Calculated properties

PBEsol run on YFeC2 (space group Cc) finished: V/N = 11.8 Å³ per atom
r2SCAN run on elpasolite Cs2NaTbCl6 finished: bulk elastic modulus = 21 GPa
PBEsol0 run on K6Fe2O5 (space group Cm), +1.6% uniaxial strain parallel to [001] finished: calculated smallest valence-to-conduction band gap at the same k-point = 3.502 eV
EAM (force field) run on Al4W2Mo3 (space group P-3m1) finished: bulk elastic modulus = 171 GPa
PBEsol run on Si5Sn (space group Cmmm) finished: electronic DOS in a window of about ±0.2 eV centered on the Fermi energy = 0.469 states/eV per atom
PBEsol run on Ir8Ge (space group I4/mmm), +2% biaxial strain in the (110) plane finished: electronic DOS in a window of about ±0.2 eV centered on the Fermi energy = 1.144 states/eV per atom, strain energy per atom = 12.51 meV per atom, average in-plane stress (tensile positive) = 7.137 GPa
DD-RSH-CAM run on C4H12Br4FeP (space group F-43m) finished: calculated energy gap = 5.97 eV
PBEsol run on NiAg2Cu4 (space group R3m) finished: electronic DOS in a window of about ±0.2 eV centered on the Fermi energy = 0.453 states/eV per atom, maximum atom-resolved spin moment = 0.000 μB